crystal  symmetry  theory  result
MgSnZn2O4  Cm  PBEsol  electron effective mass m* 0.58 m_0
SrCoAsO6  P312  PBEsol+SOC  largest atomic spin magnetic moment 1.162 Bohr magnetons; largest single-atom μ_orb (magnitude) 0.056 Bohr magnetons